1. Pd2AgGa2 (P-3m1): DFT-r2SCAN (remark: without LO-TO splitting) top optical phonon 221 cm⁻¹